First-principles data

DFT (r2SCAN) predicts that the bound vacancy–boron pair in W (Pm-3n) (most stable inequivalent W site, 8 W neighbours around B, including the vacancy formation energy, α-rhombohedral B as the B reference) (remark: not checked against measurements) has a solution energy (without zero-point energy) of 2.50 eV. rev-vdW-DF2 gives the band of the O-H stretch of weakly hydrogen-bonded OH bonded to Si (the lower in wavenumber of 2 such; 3 modes per cell) at the reacting site before the step O-SiMe3* + AlCl3 → O-AlCl2* + SiMe3Cl (earlier: SiMe3(NMe2) binds at O-H and loses NMe2 as HNMe2) on low-cristobalite SiO2(101) (single-silanol coverage: 4.9 nm⁻²) (1.6 nm² per periodic cell) (remark: such values missed their lab check in r2SCAN+rVV10) a harmonic wavenumber (intensity-weighted mean) of 3535 cm-1.